1. W2MoGeSi5 (space group Cm), (010) surface, 4.6 Å film: DFT (PBE) density of states within about 0.2 eV of the Fermi energy 0.592 states/eV per atom
2. PdNiSi2 (space group Pmn21), (100) surface, 5.1 Å film: DFT (PBE) (remark: doubtful) density of states within about 0.2 eV of the Fermi energy 0.373 states/eV per atom
3. AgCd(11-20) surface (space group P-6m2, No. 187), 7.5 Å slab: DFT (PBEsol) (remark: doubtful) density of states within about 0.2 eV of the Fermi energy 0.430 states/eV per atom
4. IrRu2(100) surface (space group Immm, No. 71), 5.4 Å slab: RPBE density of states within about 0.2 eV of the Fermi energy 1.316 states/eV per atom
5. CoRuGeSi, (100) thin film, ≈14-Å-thick layer with the outermost Ge substituted by Sn, indices in the ordered crystal's lattice basis: r2SCAN meta-GGA density of states within about 0.2 eV of the Fermi energy 0.421 states/eV per atom, spin polarization ratio near the Fermi energy -3.39 %, highest spin moment of any atom 1.012 μB
6. L10 PtPd(110) surface (space group P4/mmm, No. 123), 5.8 Å slab: rev-vdW-DF2 density of states within about 0.2 eV of the Fermi energy 1.946 states/eV per atom
7. β-AlNi(110) surface, 16.2 Å slab: DFT-LDA density of states within about 0.2 eV of the Fermi energy 0.478 states/eV per atom
8. ZrMoN2 (space group P-6m2), (11-20) surface, 4.5 Å film: DFT-LDA density of states within about 0.2 eV of the Fermi energy 0.616 states/eV per atom
9. WN(10-10) surface (space group P6_3/mmc, No. 194), 4.9 Å slab: DFT (PBEsol) density of states within about 0.2 eV of the Fermi energy 0.414 states/eV per atom
10. FeCo (space group R-3m, No. 166): DFT (PBE) density of states within about 0.2 eV of the Fermi energy 1.162 states/eV per atom, average band velocity magnitude at EF 2.810 10⁵ m/s, spin polarization ratio near the Fermi energy -44.09 %, highest spin moment of any atom 2.408 μB; vs measured: Fe0.5Co0.5 (alloy): ordered moment 2.9 μB (for Fe, neutron diffraction)
11. CuRuWTi(110) surface (space group P4mm, No. 99), 4.4 Å slab: DFT (PBEsol) density of states within about 0.2 eV of the Fermi energy 0.909 states/eV per atom
12. 2H-VS2 (space group P63/mmc), sheet, 2 layers: PBE+D3(BJ) density of states within about 0.2 eV of the Fermi energy 0.347 states/eV per atom, spin polarization ratio near the Fermi energy -23.55 %, highest spin moment of any atom 0.796 μB
13. 1T-PtSe2 (space group P-3m1, No. 164): DFT-LDA density of states within about 0.2 eV of the Fermi energy 0.252 states/eV per atom, average band velocity magnitude at EF 4.860 10⁵ m/s
14. CaSi, (100) thin film, roughly 11 Å in thickness, outermost Ca sites occupied by Y: DFT (PBEsol) density of states within about 0.2 eV of the Fermi energy 0.720 states/eV per atom
15. Pt, (111) thin film, roughly 12 Å in thickness, outermost Pt sites occupied by Cu: DFT (PBE) density of states within about 0.2 eV of the Fermi energy 1.131 states/eV per atom
16. TaC, (110) thin film, thickness ≈ 9 Å: DFT (PBEsol) density of states within about 0.2 eV of the Fermi energy 0.368 states/eV per atom
17. CoAg (space group R-3m), (11-20) surface, 5.4 Å film: revPBE density of states within about 0.2 eV of the Fermi energy 1.192 states/eV per atom, spin polarization ratio near the Fermi energy -72.30 %, highest spin moment of any atom 1.953 μB
18. Sn2Si3C2Ge3 (space group Cm): DFT (PBE) density of states within about 0.2 eV of the Fermi energy 0.097 states/eV per atom
19. MoGeSi(110) surface (space group C2/m, No. 12), 6.0 Å slab: DFT (PBEsol) density of states within about 0.2 eV of the Fermi energy 0.659 states/eV per atom
20. ZnMnS2, (110) thin film, ~7 Å slab cut parallel to {100} of the cubic parent structure, with Sn occupying the outermost Mn sites: DFT-LDA density of states within about 0.2 eV of the Fermi energy 0.229 states/eV per atom, highest spin moment of any atom 3.714 μB
21. NiIrSi2(100) surface (space group Pmn2_1, No. 31), 3.5 Å slab: DFT (PBE) density of states within about 0.2 eV of the Fermi energy 0.708 states/eV per atom
22. CuMnAl2 (space group P4/mmm, No. 123): DFT (PBEsol) density of states within about 0.2 eV of the Fermi energy 0.454 states/eV per atom, average band velocity magnitude at EF 4.288 10⁵ m/s, spin polarization ratio near the Fermi energy -16.38 %, highest spin moment of any atom 2.061 μB
23. CoRuSi2Sb2(11-20) surface (space group R3m, No. 160), 6.2 Å slab: DFT (PBEsol) density of states within about 0.2 eV of the Fermi energy 0.534 states/eV per atom
24. hcp Zn(0001) surface, 14.8 Å slab: WC density of states within about 0.2 eV of the Fermi energy 0.201 states/eV per atom
25. CuZrSiAs(100) surface (space group P4/nmm, No. 129), 7.3 Å slab: r2SCAN meta-GGA density of states within about 0.2 eV of the Fermi energy 0.480 states/eV per atom
26. TiHf2N3(001) surface (space group Immm, No. 71), 9.4 Å slab: DFT (PBEsol) density of states within about 0.2 eV of the Fermi energy 0.527 states/eV per atom
27. D022 Al3Ta(100) surface, 7.7 Å slab: DFT (PBEsol) density of states within about 0.2 eV of the Fermi energy 0.523 states/eV per atom
28. SnTiS4 (space group C2/m, No. 12), 2D form, 3L: PBE+D3(BJ) (remark: doubtful) density of states within about 0.2 eV of the Fermi energy 0.157 states/eV per atom
29. MnIr(110) surface (space group P4/mmm, No. 123), 9.2 Å slab: DFT (PBEsol) (remark: doubtful) density of states within about 0.2 eV of the Fermi energy 0.997 states/eV per atom, spin polarization ratio near the Fermi energy 3.08 %, highest spin moment of any atom 3.447 μB
30. GaRu3 (space group P6_3/mmc, No. 194): BLYP density of states within about 0.2 eV of the Fermi energy 1.407 states/eV per atom, spin polarization ratio near the Fermi energy 11.90 %, highest spin moment of any atom 0.221 μB
31. Al3Ir(11-20) surface (space group R-3m, No. 166), 8.6 Å slab: DFT (PBEsol) density of states within about 0.2 eV of the Fermi energy 0.466 states/eV per atom
32. Sn4Pt(001) surface (space group Ccce, No. 68), 6.4 Å slab: r2SCAN meta-GGA (remark: doubtful) density of states within about 0.2 eV of the Fermi energy 0.447 states/eV per atom